First-principles data

formula & symmetry & functional & remark & result \\
\hline
orthorhombic Mn2FeB2 & Cmmm & r²SCAN & - & highest magnetic moment on any atom 2.54 Bohr magnetons; J_s 1.70 T; absolute value of the spin polarization at E_F 36 %; E(lowest non-FM order) − E(FM) 53 meV per magnetic atom \\
Re(0001)/β-gallia-type Ga2O3(100) & - & r²SCAN+rVV10 & this method failed a lab check: a work of adhesion's change between two substrates & interfacial cleavage energy 1.10 J m-2; work of adhesion (limited to the metal's work of cohesion) 1.10 J m-2; wetting angle 131 ° \\
Li2O(111) [Fm-3m]/KMgF3(100) [Pm-3m] & - & r²SCAN+rVV10 with HSE06 band edges & - & valence band step from KMgF3 to Li2O 3.35 eV; conduction band step from KMgF3 to Li2O 0.222 eV \\
junction between InGaP (43.75% In) and ZnSTe (56.25% Te) grown on GaAs(110) & - & HSE06 + spin-orbit coupling & this method failed a lab check: barrier for electrons & conduction band step from In0.4375Ga0.5625P to ZnS0.4375Te0.5625 0.264 eV \\
hexagonal Hf3B2N2 & P63/mmc & r²SCAN & - & ΔH_f -1.54 eV/atom \\
Fm-3m MgO(100) on Fm-3m LuN(100) & - & r²SCAN+rVV10 & - & work of separation (WoS) 0.606 J m-2; shortest interfacial contact distance 2.46 angstrom; potential step due to the interface dipole -0.397 eV \\
tetragonal Ba2BeSi2O7 & P-421m & r²SCAN & - & atomic volume 13.9 Å3/atom \\
trigonal Al28Ta3O45 & P321 & r²SCAN & - & epitaxial strain on SrTiO3(111) (best simple symmetry-preserving lattice match) 0.1 % \\
W(110) on LaPO4(010) (monazite structure) & - & r²SCAN+rVV10 with HSE06 band edges & - & E_c − E_F at the interface 3.19 eV \\
Sc2C(10-10) [P-3m1]/CaO(100) [Fm-3m], fit 2 & - & r²SCAN+rVV10 & this method failed a lab check: work of separation & work of separation (WoS) 1.61 J m-2 \\
P42/mnm MgF2(110) on Pbcn MgTe2O5(110) & - & r²SCAN+rVV10 & - & work of separation (WoS) 0.706 J m-2; shortest interfacial contact distance 1.99 angstrom; potential step due to the interface dipole 0.0858 eV \\
Li2S(110) [Fm-3m]/CuAlSe2(110) [I-42d] & - & r²SCAN+rVV10 & - & work of separation (WoS) 1.17 J m-2; shortest interfacial contact distance 2.31 angstrom; potential step due to the interface dipole -1.52 eV \\
Au(111) [Fm-3m]/MoSe2(0001) [P63/mmc] & - & r²SCAN+rVV10 & - & shortest interfacial contact distance 2.84 angstrom; potential step due to the interface dipole 0.719 eV \\
Fm-3m Ag(100) on Pbcm PbO(100) & - & r²SCAN+rVV10 & - & shortest interfacial contact distance 2.92 angstrom; potential step due to the interface dipole 0.924 eV \\
BeS(110) [F-43m] contacted by HfSiS(001) [P4/nmm], fit 2 & - & r²SCAN+rVV10 with HSE06 band edges & this method failed a lab check: a barrier's change between two metals on one substrate & E_c − E_F at the interface 1.69 eV; E_F − E_v at the interface 2.39 eV \\
Co2FeAl(111) [Fm-3m]/MgO(100) [Fm-3m], fit 2 & - & r²SCAN+rVV10 & this method failed a lab check: work of separation & work of separation (WoS) 1.02 J m-2 \\